Computed values

One triplet O2 molecule in hydrogenated a-C containing 36 atom % H (C96H54 supercell) (bottleneck of a single cell, C21 ring, center 1.44 Å from nearest unperturbed host atom, min. contact O–H 1.94 Å) was studied in r2SCAN+rVV10 (remark: not checked against measurements; the glass is a bond-switching model; the search can miss sites where the gas takes an electron or reacts), where its barrier to permeation (highest point of the easiest path through the glass, relative to the free gas) equals 0.95 eV and its zero-point correction to the barrier to permeation equals 0.04 eV.

Within r2SCAN on r2SCAN+rVV10 geometries, one N2 molecule in amorphous sp²-bonded BN (at one cell's bottleneck, in a ring of 5 B and 5 N atoms, centred 1.93 Å from the nearest atom of the undisturbed glass, closest contact N to B 1.95 Å) (remark: not checked against measurements; the glass is a bond-switching model; for the intact gas, which may also react with the glass) is found to have a barrier to permeation (highest point of the easiest path through the glass, relative to the free gas) of 5.84 eV and a barrier to diffusion (highest point of the easiest path through the glass, relative to the lowest site) of 5.95 eV.

Within rev-vdW-DF2 on r2SCAN+rVV10 geometries, one Xe atom in porous organosilicate glass (SiCOH) with two methyl groups to three Si (modelled as Si27C18O45H54) (at one cell's bottleneck, centred 2.45 Å from the nearest atom of the undisturbed glass, closest contact Xe to H 2.88 Å) (remark: not checked against measurements; the glass is a bond-switching model; the top is approximate, as no saddle converged) is found to have a barrier to permeation (highest point of the easiest path through the glass, relative to the free gas) of -0.05 eV and a barrier to diffusion (highest point of the easiest path through the glass, relative to the lowest site) of 0.27 eV.

One CH4 molecule in amorphous SiO2 of ordinary density, built by bond switching (at one cell's bottleneck, in a ring of 7 Si and 7 O atoms, centred 2.22 Å from the nearest atom of the undisturbed glass, closest contact H to O 2.11 Å) was studied in rev-vdW-DF2 on r2SCAN+rVV10 geometries (remark: not checked against measurements; the glass is a bond-switching model), where its barrier to permeation (highest point of the easiest path through the glass, relative to the free gas) equals 1.85 eV and its barrier to diffusion (highest point of the easiest path through the glass, relative to the lowest site) equals 2.17 eV.

One H2 molecule in OH-containing amorphous SiO2 (OH/Si molar ratio 1/6, cell composition Si36O75H6) (single-cell bottleneck in a ring containing 11 silicon and 11 oxygen atoms, center-to-nearest-atom distance 2.32 Å in the pristine glass, closest approach 2.25 Å between H and O) was studied in r2SCAN+rVV10 (remark: not checked against measurements; the glass is a bond-switching model), where its barrier to permeation (highest point of the easiest path through the glass, relative to the free gas) equals 0.23 eV, its barrier to diffusion (highest point of the easiest path through the glass, relative to the lowest site) equals 0.36 eV and its zero-point correction to the barrier to permeation equals 0.09 eV.

One NH3 molecule in Si22C22O33H66 supercell representing low-k OSG (SiCOH) with one terminal methyl per Si (at the bottleneck in one periodic cell, closest contact 1.97 Å between H of the gas and H of the glass, opening centred 1.61 Å from the nearest atom of the undisturbed structure) was studied in r2SCAN on r2SCAN+rVV10 geometries (remark: not checked against measurements; the glass is a bond-switching model; one of the path's saddles is unconfirmed, so the barrier may be too low; a lower path may be missing; the top is approximate, as no saddle converged), where its barrier to permeation (highest point of the easiest path through the glass, relative to the free gas) equals 0.16 eV and its barrier to diffusion (highest point of the easiest path through the glass, relative to the lowest site) equals 0.38 eV.

Within r2SCAN+rVV10, one Xe atom in non-crystalline silicon oxycarbide containing 9 atom % C but no H (simulation cell Si42C10O64) (single-cell bottleneck in a ring containing 9 silicon and 9 oxygen atoms, center-to-nearest-atom distance 2.46 Å in the pristine glass, closest approach 2.73 Å between Xe and O) (remark: not checked against measurements; the glass is a bond-switching model) is found to have a barrier to permeation (highest point of the easiest path through the glass, relative to the free gas) of 1.50 eV, a barrier to diffusion (highest point of the easiest path through the glass, relative to the lowest site) of 1.89 eV and a zero-point correction to the barrier to permeation of 0.02 eV.

Within PBE0-D3(BJ) on r2SCAN+rVV10 geometries, one He atom in amorphous ZrO2 (at one cell's bottleneck, in a ring of 3 Zr and 3 O atoms, centred 1.29 Å from the nearest atom of the undisturbed glass, closest contact He to O 1.98 Å) (remark: not checked against measurements; a learned potential made the glass; bonds of the glass change) is found to have a barrier to permeation (highest point of the easiest path through the glass, relative to the free gas) of 2.16 eV and a barrier to diffusion (highest point of the easiest path through the glass, relative to the lowest site) of 2.00 eV.

Within r2SCAN+rVV10, one He atom in amorphous silicon oxyfluoride (SiOF) whose F atomic fraction is 7% (represented by Si36F8O68) (single-cell bottleneck in a ring containing 11 silicon and 11 oxygen atoms, center-to-nearest-atom distance 2.21 Å in the pristine glass, closest approach 2.42 Å between He and O) (remark: not checked against measurements; the glass is a bond-switching model) is found to have a barrier to permeation (highest point of the easiest path through the glass, relative to the free gas) of 0.14 eV, a barrier to diffusion (highest point of the easiest path through the glass, relative to the lowest site) of 0.19 eV and a zero-point correction to the barrier to permeation of 0.04 eV.

Within r2SCAN on r2SCAN+rVV10 geometries, one Kr atom in a-SiOCN (11 at.% H, Si40O40N18C10H14 supercell) (at the bottleneck window of one cell, a ring made up of 9 Si, 2 C, 4 N and 3 O, centered 1.82 Å from the nearest atom of the guest-free glass, shortest contact r(Kr···H) = 2.44 Å) (remark: not checked against measurements; the glass is a bond-switching model) is found to have a barrier to permeation (highest point of the easiest path through the glass, relative to the free gas) of 2.03 eV and a barrier to diffusion (highest point of the easiest path through the glass, relative to the lowest site) of 2.12 eV.

Within rev-vdW-DF2 on r2SCAN+rVV10 geometries, one Cl2 molecule in hybrid organosilica glass (SiCOH) with CH2 substituted for one in four bridging oxygens (simulation cell Si32C16O48H32) (at the diffusion bottleneck of one supercell, ring containing 8 Si, 1 C and 7 O, centred 1.45 Å from the nearest atom of the undistorted network, closest approach Cl···H 2.40 Å) (remark: not checked against measurements; the glass is a bond-switching model; for the intact gas, which may also react with the glass) is found to have a barrier to permeation (highest point of the easiest path through the glass, relative to the free gas) of 0.85 eV and a barrier to diffusion (highest point of the easiest path through the glass, relative to the lowest site) of 1.41 eV.

One He atom in a-SiCN:H with 21 at.% H (modeled as Si46N32C26H28) (at the diffusion bottleneck of one supercell, ring containing 8 Si, 4 C and 4 N, centred 1.65 Å from the nearest atom of the undistorted network, closest approach He···H 1.86 Å) was studied in r2SCAN on r2SCAN+rVV10 geometries (remark: not checked against measurements; the glass is a bond-switching model), where its barrier to permeation (highest point of the easiest path through the glass, relative to the free gas) equals 0.52 eV and its barrier to diffusion (highest point of the easiest path through the glass, relative to the lowest site) equals 0.52 eV.

Within rev-vdW-DF2 on r2SCAN+rVV10 geometries, one H2 molecule in amorphous phase of Al2SiO5 (remark: not checked against measurements; a learned potential made the glass) is found to have a barrier to permeation (highest point of the easiest path through the glass, relative to the free gas, median over 5 cells) of 1.26 eV.

One H2 molecule in amorphous phase of Nb2O5 (single-cell bottleneck in a ring containing 6 niobium and 6 oxygen atoms, center-to-nearest-atom distance 1.95 Å in the pristine glass, closest approach 1.93 Å between H and O) was studied in rev-vdW-DF2 on r2SCAN+rVV10 geometries (remark: not checked against measurements; a learned potential made the glass), where its barrier to permeation (highest point of the easiest path through the glass, relative to the free gas) equals 0.77 eV and its barrier to diffusion (highest point of the easiest path through the glass, relative to the lowest site) equals 0.87 eV.

One NH3 molecule in amorphous SiC:H with a hydrogen content of 42 at.% (simulation cell Si40C44H60) (at the bottleneck in one periodic cell, closest contact 1.65 Å between H of the gas and H of the glass, opening centred 1.63 Å from the nearest atom of the undisturbed structure) was studied in rev-vdW-DF2 on r2SCAN+rVV10 geometries (remark: not checked against measurements; the glass is a bond-switching model; a lower path may be missing), where its barrier to permeation (highest point of the easiest path through the glass, relative to the free gas) equals 0.96 eV and its barrier to diffusion (highest point of the easiest path through the glass, relative to the lowest site) equals 1.28 eV.

One N2 molecule in amorphous phase of Ta2O5 (single-cell bottleneck in a ring containing 6 tantalum and 6 oxygen atoms, center-to-nearest-atom distance 1.48 Å in the pristine glass, closest approach 2.38 Å between N and O) was studied in r2SCAN on r2SCAN+rVV10 geometries (remark: not checked against measurements; a learned potential made the glass; bonds of the glass change; a lower path may be missing), where its barrier to permeation (highest point of the easiest path through the glass, relative to the free gas) equals 2.93 eV and its barrier to diffusion (highest point of the easiest path through the glass, relative to the lowest site) equals 2.47 eV.